HSE run on IrNi7GeSi7 in Pm, Mn-for-Ni substitution (site 3 of 7), 14.3% Mn substitution finished: average DOS within approximately ±0.4 eV of the Fermi level = 0.167 states/eV per atom
GGA-PBEsol run on CrPd6Sn in P4/mmm, neutral vacancy on the Pd sublattice (next to 8 Pd and 4 Sn), 32-atom supercell finished: average DOS within approximately ±0.4 eV of the Fermi level = 0.911 states/eV per atom, spin polarization ratio near the Fermi energy = 46.91 %, M_tot per cell = 11.44 Bohr magnetons, largest local magnetic moment (spin contribution) = 2.911 Bohr magnetons
r2SCAN0 run on 2H-YCuO2 in P6_3/mmc finished: theoretical widest gap in the density of states around EF = 4.904 eV, theoretical highest occupied to lowest unoccupied eigenvalue gap = 4.904 eV; vs measured: YCuO2 (phase not stated): optical gap 3.5 eV
GGA-PBEsol run on TaCo2 in Fd-3m, Mn-for-Ta substitution, 25% Mn substitution finished: lattice parameter a = 6.589 Å, average of the 16 shortest interatomic distances from the doping site = 2.746 Å, relative change in volume per atom = -2.405 %
HSE run on SrNiGe2 in R-3m, neutral Sr vacancy, 32-atom cell, from the pure elements (remark: doubtful: it includes the strain energy of another functional's geometry) finished: formation enthalpy = 2.8 eV
GGA-PBEsol run on ZnAl3 in P4/mmm (remark: doubtful) finished: mean Fermi velocity ⟨vF⟩ = 10.28 10⁵ m/s
HSE12s run on (010)-oriented InGaNAs surface in Cm, 9.2 Å slab finished: theoretical direct gap Eg,dir = 0.321 eV
r²SCAN run on SrHOI in P6_3mc, neutral vacancy on the H sublattice, 32-site supercell, all Δμ = 0 relative to the elemental phases finished: formation enthalpy = 2.8 eV
HSE06+D3(BJ) run on TaOCl2Br in C2/m, S substituting for Cl (2-fold site), 1 in 12 finished: substitution energy E_sub = 2.3 eV
HSE run on InAl5Sb6 in Pm, neutral vacancy on the In sublattice, 48-atom supercell finished: theoretical widest gap in the density of states around EF = 1.021 eV, M_tot per cell = 1 Bohr magnetons, largest local magnetic moment (spin contribution) = 0.218 Bohr magnetons
HSE run on RhCo2Ni2Al5 in P4/mmm finished: theoretical energy gap = 0.0 eV
r²SCAN run on Ta5Mo4Ni in P4/mmm, (110) surface, 6.8 Å film finished: mean nearest-neighbour distance = 2.680 Å, z_max − z_min of the slab's atomic positions = 4.551 Å, minimum atomic pair distance r_min = 2.529 Å
r2SCAN+D3(BJ) run on (001)-oriented Cu2HfSSe2 surface in C2/m, 13.3 Å slab finished: conduction band minimum below the vacuum level = 3.7 eV
r²SCAN run on MgMnIn4S8 in R3m (remark: not the ground state) finished: largest local magnetic moment (spin contribution) = 4.472 Bohr magnetons
HISS run on Zn3Al4Ga in R-3m (remark: doubtful) finished: Poisson's ratio (Voigt–Reuss–Hill average) = 0.247, polycrystalline longitudinal sound velocity = 5.493 km/s, speed of sound (shear waves, polycrystal) = 3.185 km/s, Debye temperature from elastic wave velocities = 419.0 K
HSE03 run on KAlC2O6 in R-3, N-for-O substitution, 16.7% N substitution finished: theoretical widest gap in the density of states around EF = 3.121 eV, theoretical highest occupied to lowest unoccupied eigenvalue gap = 3.121 eV, M_tot per cell = 1 Bohr magnetons, largest local magnetic moment (spin contribution) = 0.463 Bohr magnetons